First-principles data

crystal & symmetry & case & experimental value & method & remark & result \\
\hline
zinc-blende GaAs & F$\bar{4}$3m & strained +2.25% in shear between [001] and [110] & unstrained GaAs (zincblende, F-43m): band gap 1.4 eV & N12-SX & - & computed minimum direct energy gap 1.290 eV; energy difference ΔE with respect to the unstrained lattice 2.262 meV atom⁻¹; stress in shear 1.391 GPa \\
Ga$_7$P$_3$As$_2$Sb$_2$ & R3m & strained +2.4% in shear between [11$\bar{2}$0] and [0001] & - & r²SCAN & - & wavenumber of the lowest-lying optical phonon at the Brillouin zone centre (negative if imaginary) 33.25 1/cm \\
zinc-blende AlP & - & under uniaxial strain of +1% in the [110] direction & - & GFN1-xTB (tight binding) & - & energy difference ΔE with respect to the unstrained lattice 0.623 meV atom⁻¹; uniaxial stress (tension positive) 0.909 GPa \\
CdZn4STe4 & I-4 & - & - & GGA-PBEsol & - & C$_{13}$ 42.34 GPa; C$_{33}$ 72.42 GPa; C$_{44}$ 30.98 GPa; ν$_{VRH}$ 0.307; polycrystalline longitudinal sound velocity 3.835 km s⁻¹; polycrystalline shear wave velocity 2.022 km s⁻¹ \\
LaSi$_2$NbO$_8$ & I$\bar{4}$m2 & at the lattice parameters of YSi$_2$NbO$_8$ & - & DD-r2SCANH & - & computed VBM–CBM gap 4.62 eV \\
Pd$_{10}$ZnIn & C2/m & - & - & MACE-MPA-0 (machine-learned potential) & - & wavenumber of the lowest-lying optical phonon at the Brillouin zone centre (negative if imaginary) 81.71 1/cm \\
CsRb$_2$As & Fm$\bar{3}$m & - & - & SG4 & without LO-TO splitting & top zone-centre optical mode 86 1/cm \\
WCu$_3$Al$_4$ & Cmmm & - & - & HSE12s+SOC & - & computed VBM–CBM gap 0.00 eV \\
V$_2$HfWS$_8$ & Pmm2 & - & - & HSE06+D3(BJ) & - & wavenumber of the lowest-lying optical phonon at the Brillouin zone centre (negative if imaginary) 32.14 1/cm \\
HgIn$_2$TeSe$_3$ & Cm & - & - & PET-OMAD-S (machine-learned potential) & - & formation energy per atom -0.39 eV/atom \\
Mg$_3$STe$_2$ & P$\bar{3}$m1 & - & - & HSE & without LO-TO splitting & top zone-centre optical mode 309 1/cm \\
PbZnSSe & P3m1 & - & - & GGA-PBEsol & doubtful & static relative permittivity 19.3 \\